Calculations on a neutral Mg vacancy (next to 7 Mg and 7 Pd) in rhombohedral Mg4Pd3 (R-3) (supercell of 28 atoms) with r2SCAN (remark: doubtful: a label or description may not fit the structure that was computed) yield a N(E) within ~0.4 eV of E_F of 0.376 states/eV per atom. With r2SCAN, we obtain for Ir incorporated on the Co sublattice in orthorhombic cobalt(III) phosphate (Pnma) (1 out of 8) (remark: not the ground state) an energy of substitution of 1.60 eV.